- FeCoPt (C2/m): LDA net magnetization 1.54 Bohr magnetons per atom
- tetragonal Ba2FeNbO6 (P4/mmm), (110) plane strained biaxially by -1.6%: LAK net magnetization 0.48 Bohr magnetons per atom
- Fe2Co3Pt3 (P4mm), -1% uniaxial strain along [100]: LDA net magnetization 1.41 Bohr magnetons per atom
- rhombohedral RuCo3GeSi3 (R3): r2SCAN+rVV10 net magnetization 0.15 Bohr magnetons per atom
- Fe2Pd3CuC (Fd-3m): PBE net magnetization 0.00 Bohr magnetons per atom
- orthorhombic Pb3MnV2O9 (Cmcm): PBE+U net magnetization 0.33 Bohr magnetons per atom
- ordered TiCl1.5Br1.5, freestanding sheet, both in-plane lattice constants changed by +2%: PBE+rVV10L net magnetization 0.25 Bohr magnetons per atom
- orthorhombic Fe2IrPt3Ni2 (Pmmm): TPSS net magnetization 1.22 Bohr magnetons per atom